Computed values

## Y3Bi5O4 [C2], on the lattice of Y3Sc5O4
HSEsol results
DOS within ~0.4 eV of EF: 0.164 states/eV per atom

## tin sesquiselenide [R3̄m]
optB88-vdW results
formation energy from the elements: -0.41 eV atom⁻¹

## Ir₂CuZn [P4mm], uniaxial strain ∥ [100]: +1.5%
DFT (r2SCAN) results
mean atomic volume: 13.5 Å3/atom

## HfTiSi [Fmmm]
DFT (PBEsol) results
intrinsic resistivity at 300 K: 27.2 μΩ-cm

## La₄Pd₂Zn₂BC [I4/mmm]
MACE-MPA-0 (machine-learned potential) results
mean atomic volume: 23.0 Å3/atom

## CaAuO₂ [C2/m]
DFT (PBEsol) results
compression modulus: 103 GPa

## GeSi₅ [I4̄m2], uniaxial strain ∥ [110]: -3%
HSE12s results
calculated band gap: 0.63 eV

## Y₂H₂Te₃Se [Pm]
HSE06+D3 results
calculated band gap: 1.39 eV

## CaMgAu₂ [P4/mmm]
DFT (PBEsol) results
remark: without LO-TO splitting
highest optical phonon frequency at Γ: 247 cm-1

## AgAlSiTe₃Se [P1]
hybrid DFT (HSE06) results
calculated band gap: 2.21 eV

## Ta₃AlC [Cmcm]
DFT (r2SCAN) results
mean atomic volume: 14.8 Å3/atom

## SrPb2Bi [P4/mmm], +1.6% biaxial strain in the (110) plane
vdW-DF-C09 results
remark: doubtful: the differences between the cells may be largely numerical noise or rounding
wavenumber of the lowest-lying optical phonon at the Brillouin zone centre (negative if imaginary): 41.38 cm-1